First-principles data

BaGa4Sn (P3m1), (11-20) surface, 4.8 Å film by r2SCAN => workfunction 3.6 eV
HfTiSe₄ (C2/m, no. 12), free-standing 2D crystal, 3 layers by rVV10 => workfunction 5.5 eV
MnFe2Co (P4mm), (110) surface, 8.0 Å film by r2SCAN => workfunction 4.6 eV
In2B (Pnnm), (001) surface, 3.8 Å film by PBE => workfunction 3.9 eV